First-principles data

derived from Berry phases for the Born charges (r²SCAN+U) run on V₇Li₄O₁₂ (C2/m, #12) finished: largest principal Born effective charge of V = 4.85 e
derived from Berry phases for the Born charges (r²SCAN+U) run on V₂NaO₄ (C2/c, #15) finished: largest principal Born effective charge of V = 6.44 e
derived from Berry phases for the Born charges (r²SCAN+U) run on CaHoV2O6 (P21) finished: largest principal Born effective charge of V = 7.09 e
derived from Berry phases for the Born charges (r²SCAN+U) run on zircon-type VGdO₄ finished: largest principal Born effective charge of V = 4.92 e
derived from Berry phases for the Born charges (r²SCAN+U) run on pyrochlore Lu2V2O7 (Fd-3m) finished: largest principal Born effective charge of V = 6.77 e